Calculated properties

Er3NiGaS7 (P63); r²SCAN and HSE06 (remark: signs depend on the cell's orientation); piezoelectric stress coefficient (e14): 0.03 C/m²; piezoelectric stress coefficient (e15): 0.15 C/m²; piezoelectric stress coefficient (e31): -0.06 C/m²; piezoelectric stress coefficient (e33): -0.85 C/m²
La2Ag2O2TeSe (P4mm); DFT (r2SCAN); strongest Raman line: 74 cm-1; strongest Raman line percent of area: 41; strongest Raman line efficiency: 960 ×10⁻⁹ per cm per sr; total Raman efficiency: 2400 ×10⁻⁹ per cm per sr; mean electronic permittivity: 7.10
Ag2AuGaF6 (C2/m); DFT (r2SCAN); highest polar longitudinal frequency: 566 cm-1
LiBC (P63/mmc); DFT (r2SCAN); highest polar longitudinal frequency: 1277 cm-1